CuHg2InSe4 (I-4); r²SCAN (remark: without LO-TO splitting); top zone-centre optical mode: 209 1/cm
B4InP4Sb (I-4); GGA-PBEsol; lowest Γ-point phonon frequency excluding acoustic modes (imaginary reported as negative): 133.3 1/cm; average high-frequency dielectric constant: 12.15; isotropic average of the lattice thermal conductivity tensor at 300 K: 51.00 W/mK; phonon thermal conductivity perpendicular to the c-axis at 300 K: 49.10 W/mK; c-axis κ_lat at 300 K: 54.80 W/mK; directionally averaged lattice thermal conductivity at 300 K without isotope scattering: 51.98 W/mK
Co2VZn (P4/mmm), applied [110]–[001] shear of +1.5%; PET-OMat-S (machine-learned potential) (remark: without LO-TO splitting); top zone-centre optical mode: 273 1/cm
Ba2O2Sb2Te3 (C2/m); MACE-MPA-0 (machine-learned potential); isotropic shear modulus μ (Hill approximation): 17.79 GPa; E_Hill: 44.75 GPa; maximum zone-centre phonon frequency ω_max of the modelled cell: 572.2 1/cm; Poisson's ratio (Voigt–Reuss–Hill average): 0.258; longitudinal sound velocity vl (polycrystalline): 3.106 km/s; S-wave velocity of the polycrystalline material: 1.775 km/s
P5Ti4 (I4/m); PET-OMat-S (machine-learned potential); enthalpy of formation: -0.9 eV atom⁻¹
AlGaP2 (P-4m2), 1 + 1 superlattice; DFT-LDA; V/N: 20 Å³/atom
I6KLaNa2 (R3); TASK (remark: doubtful); directionally averaged hole effective mass (harmonic mean): 4.533 m0
BaBrClH (Pm), -0.5% biaxial strain parallel to (001); r²SCAN (remark: without LO-TO splitting); top zone-centre optical mode: 4373 1/cm
ClCsHORb (P1); r²SCAN+D3(BJ); V/N: 27 Å³/atom
BiNbO6Pb2 (P4/mmm); r²SCAN; density of states N(E) averaged over approximately EF ± 0.2 eV: 0.182 states/eV per atom
C2N3Nb6O (Cm), -1.2% biaxial strain parallel to (001); r²SCAN+SOC; density of states N(E) averaged over approximately EF ± 0.4 eV: 0.147 states/eV per atom; strain-induced change in total energy: 5.928 meV/atom; mean in-plane normal stress in the tension-positive convention: -6.918 GPa
Zr3N2 (R-3m), -1.2% uniaxial strain along [1-100]; HSEsol; density of states N(E) averaged over approximately EF ± 0.2 eV: 0.278 states/eV per atom; strain-induced change in total energy: 1.656 meV/atom; applied uniaxial stress (σ > 0 for tension): -3.291 GPa
Ba3AsCl3 (Pm-3m); GGA-PBEsol; elastic stiffness constant C44: 10.66 GPa; Poisson's ratio (Voigt–Reuss–Hill average): 0.265; longitudinal sound velocity vl (polycrystalline): 3.736 km/s; S-wave velocity of the polycrystalline material: 2.114 km/s; θD from the mean sound velocity: 210.3 K
Co2SiSn2 (P-3m1); HSE; computed electronic band gap: 0.0 eV
NaFeO6Cl (P312); r²SCAN+rVV10; V/N: 11 Å³/atom
AgCu2Ru3 (P4/mmm); GGA-PBEsol (remark: doubtful); Drude ħω_p (c-axis component): 3.934 eV
CoFe2Ir6 (P-31m), (0001) in-plane biaxial strain of +4.5%, no out-of-plane cell relaxation; r²SCAN (remark: without LO-TO splitting); top zone-centre optical mode: 259 1/cm
ReS3SeTi (P3m1); rVV10; density of states N(E) averaged over approximately EF ± 0.2 eV: 0.686 states/eV per atom; degree of spin polarisation around EF: 42.89 %; isotropic shear modulus μ (Hill approximation): 18.98 GPa; E_Hill: 50.69 GPa; elastic stiffness constant C11: 115.9 GPa; elastic stiffness constant C12: 76.18 GPa
antiperovskite InLa3O; DFT-LDA; enthalpy of formation: -1.6 eV atom⁻¹
Cu4SbSn (P4/mmm); HSE; V/N: 16 Å³/atom
LiCl3 (R-3m); HSE (remark: doubtful: two programs disagree under PBEsol); unit-cell edge length c: 21.20 Å
Al2As7Ga4In (R3m); r²SCAN (remark: doubtful); phonon thermal conductivity perpendicular to the c-axis at 300 K: 26.32 W/mK; c-axis κ_lat at 300 K: 13.69 W/mK
As4CdSn2Zn (I-4), pressure: 6 GPa; r²SCAN; lowest Γ-point phonon frequency excluding acoustic modes (imaginary reported as negative): 41.30 1/cm
MgZnAl (P-62m); HSE; density of states N(E) averaged over approximately EF ± 0.2 eV: 0.305 states/eV per atom